Computed values

r²SCAN molecular dynamics run on monoclinic HfO2(-111), starting from the bare surface, with 2 F put in place of O at 3.1 per nm², recoil ejection of HfF from the surface, 16.55 eV recoil along the outward surface normal applied to HfF as a unit, bridging ligands included, 4 Hf-O, 2 Hf-F and 1 F-Hf surface bonds, Hf 1.78 Å beneath the topmost atom, 1.31 nm² supercell, T = 0 K, single MD trajectory, fragment taken as the kicked atoms with any ligands carried along, less any that detached (remark: may be off, as the trajectory didn't conserve energy well) finished: magnetic moment within the departing fragment's atomic spheres (at 150.43 fs) = 0.00 μB, magnetic moment within the departing fragment's atomic spheres (at 206.83 fs) = 0.00 μB, magnetic moment within the departing fragment's atomic spheres (at 281.67 fs) = 0.00 μB